{"compound": "a-SiO2 (4.1 OH/nm²)", "system": "reaction O-H* + MoOCl4 → O-MoOCl3* + HCl at a full inhibitor layer of bis(dimethylamino)dimethylsilane (bound by SiMe2(NMe2)2 + H* → SiC4H12N* + C2H7N; 2.1 per nm²), in-plane cell area 1.45 nm²", "method": "HSE06-D3(BJ)//r²SCAN+rVV10", "remark": "not checked against measurements; its electronic state is in doubt; one patch of a glass that a learned potential made; the slab has a lower form", "ETS relative to the separated reactants [eV]": 0.57, "change in transition-state energy on inhibition, inhibited minus uninhibited, most favourable site on each surface [eV]": 0.98, "energy of the adsorbed products relative to the separated reactants [eV]": 0.35}